When gaseous CuF(hfac) (name: fluoro(hexafluoroacetylacetonato)copper) is calculated with G0W0@ωB97X-D3(BJ)//ωB97X-D3(BJ) (remark: not checked against measurements), the binding energy of occupied level 31 counted down from the HOMO, degenerate levels counted once is 18.7 eV, the binding energy of occupied level 32 counted down from the HOMO, degenerate levels counted once is 19.3 eV, the binding energy of occupied level 33 counted down from the HOMO, degenerate levels counted once is 19.3 eV, the binding energy of occupied level 34 counted down from the HOMO, degenerate levels counted once is 19.6 eV, the binding energy of occupied level 35 counted down from the HOMO, degenerate levels counted once is 21.0 eV and the binding energy of occupied level 36 counted down from the HOMO, degenerate levels counted once is 21.8 eV.